Computed values

compound	case	functional	remark	initial-state contribution to the In 1s binding energy shift from the average over In atoms in the defect-free film [eV]	In 1s binding energy shift in the initial-state approximation, relative to the same atom without the defect [eV]
amorphous In2O3	In atom (bonded to 6 O; 3.93 Å from the defect) at an O vacancy holding two H (charge 0; as two H on metals; the missing O was bonded to 4 In; nearest metals In at 2.0 Å, In at 2.1 Å, In at 2.9 Å, In at 3.2 Å and In at 3.6 Å)	r²SCAN	not checked against measurements; a learned potential made the glass; the structure isn't a minimum in HSE06; with the core hole its sign may differ	-0.01	-0.04